Simulation summary

| crystal | space group | system | method | density of states within about 0.4 eV of the Fermi level [states/eV per atom] |
|---|---|---|---|---|
| Zr2WMoC4 | #10 | neutral Mo monovacancy, 32-site supercell | DFT-PBEsol | 0.320 |
| BiSbAs2 | #160 | Mg dopant on a Sb site, substitution level 1/7 | HISS | 0.111 |